Calculated properties

[DD-RSH-CAM] Zn2SnO4 (P4122), Ru on Sn's site: minimum stable charge state = -1 e
[DD-RSH-CAM] ZrSiO4 (I41/amd), Li on Si's site: minimum stable charge state = -3 e
[DFT-HSE06] Si2CN4 (Aea2, No. 41), silicon-site ruthenium (RuSi) (remark: the carriers may be the host's own; a charge may not be stable; a further charge may be stable): minimum stable charge state = -3 e
[r2SCAN with HSE06 band edges] rhombohedral LaAlO3 (R-3c), Ti on Al's site (remark: a charge may not be stable; a further charge may be stable; this method missed its lab check): minimum stable charge state = -1 e
[DD-RSH-CAM] InAl3As4 (P-43m, No. 215), aluminum-site gold (AuAl), an ordered alloy: minimum stable charge state = -2 e
[DD-RSH-CAM] tungstenite (WS2) (P63/mmc, No. 194), tungsten-site carbon (CW) (remark: a charge may not be stable; a further charge may be stable): minimum stable charge state = -2 e
[DFT-HSE06] YAG (Y3Al5O12) (Ia-3d, No. 230), yttrium-site strontium (SrY) (remark: a further charge may be stable; not checked against measurements): minimum stable charge state = -1 e
[r2SCAN+rVV10 with HSE06 band edges] InSb, indium-site silver (AgIn) (remark: a further charge may be stable; a charge may not be stable; this method missed its lab check): minimum stable charge state = -2 e
[DFT-HSE06] hexagonal CdS, cadmium-site gold (AuCd) (remark: a lower state may be missing; a further charge may be stable): minimum stable charge state = -1 e
[DFT-HSE06] InAl3P4 (P-43m, No. 215), aluminum-site sodium (NaAl), an ordered alloy: minimum stable charge state = -2 e
[DD-RSH-CAM] cubic La2O3, platinum in an interstitial position (Pt_i) (remark: a lower state may be missing; the guest may have taken a host atom's site; a further charge may be stable; this method missed its lab check): minimum stable charge state = -2 e
[DFT-HSE06] GaAlSb2 (P-4m2), Pd on Al's site, an ordered alloy (remark: a charge may not be stable; a further charge may be stable): minimum stable charge state = -2 e
[DFT-HSE06] BiSbTe3 (P2/m, No. 10), bismuth-site nickel (NiBi), an ordered alloy (remark: a charge may not be stable; a further charge may be stable; this method missed its lab check): minimum stable charge state = -2 e
[r2SCAN with HSE06 band edges] ceria (CeO2) (Fm-3m), Sr on Ce's site (remark: a further charge may be stable): minimum stable charge state = -2 e
[DFT-HSE06] MgZn3Se4 (P-43m, No. 215), magnesium-site molybdenum (MoMg), an ordered alloy (remark: a charge may not be stable): minimum stable charge state = -1 e
[DD-RSH-CAM] HfZrO4 (P-1, No. 2), oxygen-site arsenic (AsO), an ordered alloy, on the 2i site with 1 Hf + 2 Zr + 1 O neighbours at a mean 2.20 Å (remark: the carriers may be the host's own; a charge may not be stable; a further charge may be stable; this method missed its lab check): minimum stable charge state = -3 e
[DD-RSH-CAM] CdTe, cadmium-site rhenium (ReCd) (remark: a further charge may be stable): minimum stable charge state = 0.00 e
[DD-RSH-CAM] rhombohedral YOF (R-3m), Er on Y's site (remark: the carriers may be the host's own; a charge may not be stable; a further charge may be stable): minimum stable charge state = -2 e
[DFT-HSE06] zinc-blende AlP (F-43m), Pd on Al's site (remark: a charge may not be stable): minimum stable charge state = -2 e
[r2SCAN with HSE06 band edges] rhombohedral BaTiO3, barium-site calcium (CaBa) (remark: a further charge may be stable): minimum stable charge state = 0.00 e
[DFT-HSE06] zinc-blende ZnS (F-43m), Bi on Zn's site (remark: a further charge may be stable): minimum stable charge state = -1 e
[DFT-HSE06] 1T-HfS2, hafnium-site silver (AgHf) (remark: a lower state may be missing): minimum stable charge state = -3 e
[r2SCAN with HSE06 band edges] zircon-type HfSiO4, silicon-site nickel (NiSi) (remark: a lower state may be missing; the carriers may be the host's own; a charge may not be stable; this method missed its lab check): minimum stable charge state = -4 e
[DD-RSH-CAM] Ga7AlAs8 (F-43m, No. 216), gallium-site tantalum (TaGa), an ordered alloy, on the 4a site with 4 As neighbours at a mean 2.46 Å: minimum stable charge state = 0.00 e